Computed values

At the transition-state theory on rev-vdW-DF2//r2SCAN+rVV10 level, the reaction NH2* + benzotriazole → C6H4N3* + NH3 on a-Si$_{3}$N$_{4}$ slab terminated by NH$_{2}$ (4.3 nm⁻²) and NH (4.3 nm⁻²) (1.16 nm² cell, gas at 10 Pa) (remark: not checked against measurements; its edge-sharing tetrahedra may be unusually reactive; one patch of a glass that a learned potential made; the slab has a lower form) shows a Arrhenius activation energy of desorption of the gaseous product (250 °C) of 0.38 eV and a log10 of the rate constant of desorption of the gaseous product in s⁻¹ (250 °C) of 11.2.
At the transition-state theory on rev-vdW-DF2//r2SCAN+rVV10 level, the reaction [C4H10O3P]* + Ru(chd)(CO)3 → [C4H10O3P]Ru(chd)(CO)2* + CO (Ru(chd)(CO)3 = tricarbonyl(1,3-cyclohexadiene)ruthenium) at a full inhibitor layer of butylphosphonic acid (bound by BuPO3H2 + OH* → PC4H10O3* + H2O; 3.4 per nm²) on amorphous SiO2 with 4.1 OH per nm² (1.45 nm² cell, gas at 10 Pa) (remark: not checked against measurements; one patch of a glass that a learned potential made; the slab has a lower form; with estimated vibrations) shows a Arrhenius activation energy of desorption of the gaseous product (250 °C) of 0.19 eV and a log10 of the rate constant of desorption of the gaseous product in s⁻¹ (250 °C) of 11.6.
At the transition-state theory on optB88-vdW//r2SCAN+rVV10 level, the reaction [C2H3O2]* + Mo(MeCp)(CO)2(NO) → [C2H3O2]Mo(MeCp)(CO)(NO)* + CO (Mo(MeCp)(CO)2(NO) = dicarbonyl(methylcyclopentadienyl)(nitrosyl)molybdenum) at a full inhibitor layer of acetic acid (bound by AcOH + OH* → C2H3O2* + H2O; 5.4 per nm²), less one molecule per cell, on amorphous Al2O3 with 7.2 OH per nm² (1.11 nm² cell, gas at 10 Pa) (remark: not checked against measurements; one patch of a glass that a learned potential made; the reference layer relaxed to a lower form; the slab has a lower form; with estimated vibrations) shows a Arrhenius activation energy of desorption of the gaseous product (250 °C) of 0.17 eV and a log10 of the rate constant of desorption of the gaseous product in s⁻¹ (250 °C) of 12.2.
According to transition-state theory on optB88-vdW//r2SCAN+rVV10, the reaction OH* + HexSH → C6H13S* + H2O (HexSH = hexanethiol) on amorphous HfO$_{2}$ with 6.7 OH/nm² (1.19 nm² cell, gas at 10 Pa) (remark: not checked against measurements; one patch of a glass that a learned potential made) has a Arrhenius activation energy of desorption of the gaseous product (250 °C) of 0.71 eV and a log10 of the rate constant of desorption of the gaseous product in s⁻¹ (250 °C) of 9.5.